Crystal  Symmetry  Functional  Bulk modulus B [GPa]
Ca2Ni3O8  C2/m  r2SCAN+U  147
tetragonal Ti$_2$AgIn$_3$  P4/mmm  DFT-r2SCAN  89